DFT results

When a Cd_Cu center in trigonal Sr3Cu2Zn2Sb4 [P-3m1, trigonal] (on 1 of 8 sublattice sites) is calculated with HSE06, the theoretical highest occupied to lowest unoccupied eigenvalue gap is 0.000 eV.